Computed values

* (100) ScF3 at the fivefold site, top Sc atom (originally bonded to 5 F) carrying 2 Br (the surface has 2 F fewer), 1.62 nm² cell: r²SCAN+rVV10 (remark: a state may be metastable) atomic charge of Sc from Bader analysis 2.20 e, total Bader charge on the ligands -1.36 e, Δz(Sc), outward positive 0.01 Å, shortest bond length between the Sc atom and the surface 1.98 Å, number of bonds anchoring the scandium atom to the surface that remain 4